First-principles data

monocation [Ce(H₃SiO₄)₂(H₂O)₆]⁺ in water solution, square antiprismatic, doublet, ligand bound by 2 O, protonated at O ×6; ligand, in any protonation state: silicate by B3LYP-D4/C-PCM with no outer waters → shortest Ce–O(ligand) bond length 2.314 angstrom, longest Ce–O(ligand) bond length 2.340 angstrom, minimum Ce–O(H2O) bond distance 2.607 angstrom, Ce–H2O bond length (max) 2.801 angstrom